Computed values

Formula  Symmetry  Method  Result
K2GePoO6  R3, no. 146  r2SCAN + SOC  valence-band spin-splitting energy 3 meV; conduction band spin-splitting energy 0.00 meV
Ba2BN2Br  R-3m, no. 166  r2SCAN + SOC  valence-band spin-splitting energy 0.00 meV; valence-band spin-splitting constant 0.00 eV Å; conduction band spin-splitting energy 0.00 meV; linear spin-splitting coefficient of the conduction band 0.00 eV Å
C8H8Cl3N3O4S2  P-1, no. 2  r2SCAN + SOC  valence-band spin-splitting energy 0.00 meV; valence-band spin-splitting constant 0.00 eV Å; conduction band spin-splitting energy 0.00 meV; linear spin-splitting coefficient of the conduction band 0.00 eV Å
La2ZnPdO6  P2_1/c, no. 14  r2SCAN + SOC  valence-band spin-splitting energy 0.00 meV; valence-band spin-splitting constant 0.00 eV Å; conduction band spin-splitting energy 0.00 meV; linear spin-splitting coefficient of the conduction band 0.00 eV Å
C4H6F4Li2N2O11S4  P-1, no. 2  r2SCAN + SOC  valence-band spin-splitting energy 0.00 meV; valence-band spin-splitting constant 0.00 eV Å; conduction band spin-splitting energy 0.00 meV; linear spin-splitting coefficient of the conduction band 0.00 eV Å
Sc2O2S  P63/mmc  r2SCAN + SOC  valence-band spin-splitting energy 0.00 meV; valence-band spin-splitting constant 0.00 eV Å; conduction band spin-splitting energy 0.00 meV; linear spin-splitting coefficient of the conduction band 0.00 eV Å
SrLaAgTe2Se  Cmcm, no. 63  r2SCAN + SOC  valence-band spin-splitting energy 0.00 meV; valence-band spin-splitting constant 0.00 eV Å; conduction band spin-splitting energy 0.00 meV; linear spin-splitting coefficient of the conduction band 0.00 eV Å
C12H15Cl3  P-1, no. 2  r2SCAN + SOC  valence-band spin-splitting energy 0.00 meV; valence-band spin-splitting constant 0.00 eV Å; conduction band spin-splitting energy 0.00 meV; linear spin-splitting coefficient of the conduction band 0.00 eV Å